Calculated properties

[optB88-vdW//rev-vdW-DF2] Ti(C6H6)2(g) + 9 AlH(CH3)2(g) → Al3Ti(s) + 6 Al(CH3)3(g) + 2 C6H6(g) + 9/2 H2(g) (remark: this method missed its lab check, putting depositions too far uphill): electronic reaction energy = -5.13 eV, reaction free energy with each gas at 1 bar (200 °C) = -5.46 eV, reaction free energy with each gas at 1 bar (300 °C) = -5.58 eV, reaction free energy with each gas at 1 bar (400 °C) = -5.69 eV
[r2SCAN+rVV10//rev-vdW-DF2] the reaction Pt(PF3)4(g) + 4 H2O2(g) → Pt(s) + 4 POF3(g) + 4 H2O(g) (remark: this method missed its lab check, putting depositions too far uphill): electronic reaction energy = -14.59 eV, reaction free energy with each gas at 1 bar (200 °C) = -16.51 eV, reaction free energy with each gas at 1 bar (300 °C) = -16.88 eV, reaction free energy with each gas at 1 bar (400 °C) = -17.24 eV
[rev-vdW-DF2] reaction Ni(Me-amd)2(g) → Ni(s) + 2 C2H4(g) + 4 HCN(g) + 3 H2(g), Me-amd: N,N'-dimethylacetamidinate (remark: this method missed its lab check, putting depositions too far uphill): electronic reaction energy = 7.11 eV, reaction free energy with each gas at 1 bar (200 °C) = 0.54 eV, reaction free energy with each gas at 1 bar (300 °C) = -0.61 eV, reaction free energy with each gas at 1 bar (400 °C) = -1.75 eV
[rev-vdW-DF2] the reaction Al(CH3CH(CH2)CH3)3(g) + Ru(EtCp)2(g) → RuAl(s) + 7/4 EtCpH(g) + 3 CH3C(CH2)CH3(g) + 7/8 C2H4(g), EtCpH: 1-ethylcyclopentadiene (remark: this method missed its lab check, putting depositions too far uphill): electronic reaction energy = 1.19 eV, reaction free energy with each gas at 1 bar (200 °C) = -2.03 eV, reaction free energy with each gas at 1 bar (300 °C) = -2.65 eV, reaction free energy with each gas at 1 bar (400 °C) = -3.26 eV
[rev-vdW-DF2] reaction Cu(hfac)2(g) + 21/8 O2(g) → Cu(s) + 5/2 CF4(g) + 7/4 CO2(g) + 23/4 CO(g) + 2 HF(g), hfac: hexafluoroacetylacetonate (remark: this method missed its lab check, putting depositions too far uphill): electronic reaction energy = -7.71 eV, reaction free energy with each gas at 1 bar (200 °C) = -14.46 eV, reaction free energy with each gas at 1 bar (300 °C) = -15.75 eV, reaction free energy with each gas at 1 bar (400 °C) = -17.03 eV
[rev-vdW-DF2] reaction MoBr4(g) + 4 SiH3Cl(g) → MoSi2(s) + SiBr4(g) + SiCl4(g) + 6 H2(g) (remark: this method missed its lab check, putting depositions too far uphill): electronic reaction energy = -4.12 eV, reaction free energy with each gas at 1 bar (200 °C) = -5.21 eV, reaction free energy with each gas at 1 bar (300 °C) = -5.40 eV, reaction free energy with each gas at 1 bar (400 °C) = -5.59 eV
[optB88-vdW//rev-vdW-DF2] reaction 2 Ni(CH2CHCH2)Cp(g) + 6 Al(CH3)2Cl(g) → Ni2Al3(s) + 3 Al(CH3)Cl2(g) + 7 C2H2(g) + 11 CH3(g) (remark: this method missed its lab check, putting depositions too far uphill): electronic reaction energy = 29.79 eV, reaction free energy with each gas at 1 bar (200 °C) = 19.16 eV, reaction free energy with each gas at 1 bar (300 °C) = 17.27 eV, reaction free energy with each gas at 1 bar (400 °C) = 15.38 eV
[rev-vdW-DF2] reaction MoO2(acac)2(g) + 11 N2H4(g) → Mo(s) + 4 HCN(g) + 6 CO(g) + 18 NH3(g), acac: acetylacetonate (remark: this method missed its lab check, putting depositions too far uphill): electronic reaction energy = -1.78 eV, reaction free energy with each gas at 1 bar (200 °C) = -14.88 eV, reaction free energy with each gas at 1 bar (300 °C) = -17.32 eV, reaction free energy with each gas at 1 bar (400 °C) = -19.75 eV
[RPBE//rev-vdW-DF2] reaction W((CH3)3CN)2(N(CH3)2)2(g) → W(s) + 2 CH3C(CH2)CH3(g) + 4 HCN(g) + 5 H2(g) (remark: this method missed its lab check, putting depositions too far uphill): electronic reaction energy = 7.55 eV, reaction free energy with each gas at 1 bar (200 °C) = -0.81 eV, reaction free energy with each gas at 1 bar (300 °C) = -2.25 eV, reaction free energy with each gas at 1 bar (400 °C) = -3.69 eV
[r2SCAN+rVV10//rev-vdW-DF2] reaction Ti(CH3)2Cp2(g) + 2/3 Si3H8(g) → TiSi2(s) + 4 CH3CCH(g) + 8/3 H2(g) (remark: this method missed its lab check, putting depositions too far uphill): electronic reaction energy = 6.34 eV, reaction free energy with each gas at 1 bar (200 °C) = 2.41 eV, reaction free energy with each gas at 1 bar (300 °C) = 1.68 eV, reaction free energy with each gas at 1 bar (400 °C) = 0.94 eV
[RPBE//rev-vdW-DF2] the reaction 13/6 [Al(N(CH3)2)3]2(g) + ZrCl4(g) → ZrAl3(s) + 4/3 AlCl3(g) + 13 CH3NCH2(g) + 13/2 H2(g) (remark: this method missed its lab check, putting depositions too far uphill): electronic reaction energy = 16.74 eV, reaction free energy with each gas at 1 bar (200 °C) = 1.15 eV, reaction free energy with each gas at 1 bar (300 °C) = -1.59 eV, reaction free energy with each gas at 1 bar (400 °C) = -4.33 eV
[rev-vdW-DF2] reaction Rh(MeCp)(chd)(g) + 33/4 O2(g) → Rh(s) + C6H6(g) + 6 CO2(g) + 9/2 H2O(g), chd: 1,3-cyclohexadiene (remark: this method missed its lab check, putting depositions too far uphill): electronic reaction energy = -34.84 eV, reaction free energy with each gas at 1 bar (200 °C) = -36.05 eV, reaction free energy with each gas at 1 bar (300 °C) = -36.34 eV, reaction free energy with each gas at 1 bar (400 °C) = -36.63 eV
[r2SCAN+rVV10//rev-vdW-DF2] the reaction Cu(hfac)2(g) + 2 Al(CH3CH(CH2)CH3)3(g) → CuAl2(s) + 4/7 Hhfac(g) + 6/7 CF2CCHCCF(g) + 6 CH3C(CH2)CH3(g) + 20/7 CO(g) + 6 HF(g), Hhfac: hexafluoroacetylacetone (enol), hfac: hexafluoroacetylacetonate (remark: this method missed its lab check, putting depositions too far uphill): electronic reaction energy = 8.96 eV, reaction free energy with each gas at 1 bar (200 °C) = -2.17 eV, reaction free energy with each gas at 1 bar (300 °C) = -4.30 eV, reaction free energy with each gas at 1 bar (400 °C) = -6.42 eV
[r2SCAN+rVV10//rev-vdW-DF2] reaction Co(CH2CHCH2)(CO)3(g) + 2 SiH2Cl2(g) → CoSi2(s) + 3/2 C2H2(g) + 3 CO(g) + H2(g) + 4 HCl(g) (remark: this method missed its lab check, putting depositions too far uphill): electronic reaction energy = 7.85 eV, reaction free energy with each gas at 1 bar (200 °C) = 3.17 eV, reaction free energy with each gas at 1 bar (300 °C) = 2.31 eV, reaction free energy with each gas at 1 bar (400 °C) = 1.45 eV
[rev-vdW-DF2] reaction Ir(C2H4)2(acac)(g) + 7 O3(g) → Ir(s) + 9 CO(g) + 15/2 H2(g) + 7 O2(g), acac: acetylacetonate (remark: this method missed its lab check, putting depositions too far uphill): electronic reaction energy = -11.92 eV, reaction free energy with each gas at 1 bar (200 °C) = -24.29 eV, reaction free energy with each gas at 1 bar (300 °C) = -26.49 eV, reaction free energy with each gas at 1 bar (400 °C) = -28.68 eV
[optB88-vdW//rev-vdW-DF2] the reaction 1/2 [CoCl2]2(g) + 2/3 SiH3CH3(g) → Co(s) + 2/3 SiCl3CH3(g) + H2(g) (remark: this method missed its lab check, putting depositions too far uphill): electronic reaction energy = -2.34 eV, reaction free energy with each gas at 1 bar (200 °C) = -2.39 eV, reaction free energy with each gas at 1 bar (300 °C) = -2.39 eV, reaction free energy with each gas at 1 bar (400 °C) = -2.40 eV